We ran DFT (PBEsol) on O1 Se5 W2 in No. 139 and found that its highest zone-centre vibration of the computed cell is 581.4 cm⁻¹.

When In1 Sn1 Y2 in No. 38 is calculated with HSE06 hybrid DFT, the theoretical band gap is 0.00 eV.

We ran r2SCAN meta-GGA on SrAsH in P21/m and found that its lowest optical phonon at the zone centre (negative if imaginary) is 63.80 cm⁻¹.

When Ca2 La1 Ni1 in No. 99 is calculated with DFT (PBEsol), the density of states within about 0.2 eV of the Fermi level is 0.981 states/eV per atom, the mean Fermi velocity is 2.444 10⁵ m/s, the shear modulus (Hill average) is 13.23 GPa, the Young's modulus (Hill average) is 34.69 GPa, the elastic constant C11 is 71.56 GPa and the elastic constant C12 is 12.12 GPa.